DFT results

When the Cu$_{4}$Sc$_{3}$Si$_{2}$ (10-10) surface (space group P-62m, #189) (11.0 Å film) is calculated with r²SCAN, the electron work function is 3.52 eV.
When the Co$_{2}$Mn (001) surface (space group Cmcm, #63) (3.9 Å film) is calculated with HSE06 (remark: doubtful), the electron work function is 4.30 eV.
When the Al$_{3}$Pd$_{2}$Sc$_{3}$Si (10-10) surface (space group P-62m, #189) (12.2 Å film) is calculated with PBEsol, the electron work function is 3.60 eV.
When the Sn$_{2}$InAu$_{8}$ (100) surface (space group C2/m, #12) (14.7 Å film) is calculated with LDA, the electron work function is 4.64 eV.
We ran mBEEF on a 2D slab of TiTa$_{2}$HfSe$_{8}$ (space group Cm, #8) (2 layers) and found that its electron work function is 5.32 eV.
When the MoVC (11-20) surface (space group P3m1, #156) (5.9 Å film) is calculated with BEEF-vdW, the electron work function is 4.18 eV.
We ran r²SCAN on the In$_{5}$TiSc$_{4}$ (110) surface (space group P4/mmm, #123) (6.6 Å film) and found that its electron work function is 3.88 eV.
When the (100) surface of Ca3Ag2Zn (space group Cmmm) (12.8 Å film) is calculated with r²SCAN, the electron work function is 2.90 eV.
When the PtNbSi (110) surface (space group Pnma, #62) (8.2 Å film) is calculated with PBEsol, the electron work function is 4.42 eV.
We ran r²SCAN on the InTlSe (100) surface (space group C2/m, #12) (21.6 Å film) and found that its electron work function is 3.40 eV.
When the AuPdSc$_{2}$ (110) surface (space group P4/mmm, #123) (7.0 Å film) is calculated with r²SCAN+SOC, the electron work function is 3.49 eV.
We ran HSE06 on the Nb$_{2}$ScO$_{6}$ (001) surface (space group P2$_{1}$/c, #14) (8.5 Å film) and found that its electron work function is 4.15 eV.
We ran HSE06 on the SnRu$_{5}$Ti$_{4}$ (110) surface (space group P4/mmm, #123) (6.5 Å film) and found that its electron work function is 4.65 eV.
We ran LDA on the Ru$_{2}$SrGe$_{2}$ (010) surface (space group Fddd, #70) (7.8 Å film) and found that its electron work function is 4.34 eV.
When a thin film exposing the (111) face of niobium (about 11 Å thick, with W for the outermost Nb) is calculated with HSE06, the electron work function is 5.14 eV.
When the Zr$_{2}$Hf$_{5}$N$_{2}$ (010) surface (space group C2/m, #12) (8.8 Å film) is calculated with MS-PBEl, the electron work function is 3.31 eV.
When the InPtSr (001) surface (space group P2$_{1}$3, #198) (7.0 Å film) is calculated with r²SCAN+SOC, the electron work function is 3.72 eV.
When the Pd$_{5}$Te (010) surface (space group C2/m, #12) (11.9 Å film) is calculated with HSE06, the electron work function is 4.54 eV.
We ran HSE06 on the Al$_{4}$Y$_{5}$La (110) surface (space group P4/mmm, #123) (5.0 Å film) and found that its electron work function is 2.96 eV.
When the (110) surface of ScZr4Cu (space group P4/mmm) (4.5 Å film) is calculated with PBEsol, the electron work function is 3.83 eV.
When the B2 CoSc (110) surface (13.0 Å film) is calculated with r²SCAN, the electron work function is 4.07 eV.
When a (010) film of Ti3Ir2NiIn2Al (about 13 Å thick (on the ordered crystal's own axes), with Mg for the outermost In) is calculated with GAM, the electron work function is 3.99 eV.
We ran PBEsol on the Al$_{2}$Zn$_{4}$Sc$_{3}$ (010) surface (space group C2/m, #12) (4.3 Å film) (remark: doubtful: the cells may differ in a second way, such as a distortion that only some of them made, so their differences needn't come from the stated change) and found that its electron work function is 4.21 eV.
When the SnRh$_{8}$ (001) surface (space group I4/mmm, #139) (3.8 Å film) is calculated with r²SCAN, the electron work function is 5.02 eV.